{"compound": "Ti2AgAl3", "space_group": "R-3m", "method": "DFT (r2SCAN)", "absorption of a small sphere in water (400 to 700 nm) [μm²/μm³]": 18, "absorption of a small sphere in water (700 to 1350 nm) [μm²/μm³]": 5.4}